formula; system; theory; remark; defect level (+2/+1) above E_V of 4H-SiC [eV]; defect level (+1/0) above E_V of 4H-SiC [eV]; defect level (0/-1) above E_V of 4H-SiC [eV]
interstitial C near the interface of SiO2 on the polar faces of 4H-SiC; 2.4 Å into the 4H-SiC from interface 2, the C face, (000-1), of 4H-SiC against SiO2, bonded to 2 C at charge +2, bonded to 2 C + 2 Si at charge -2; r2SCAN; "one site in one model; the same calculation in HSE06 missed its lab check"; 0.75; 1.04; 2.37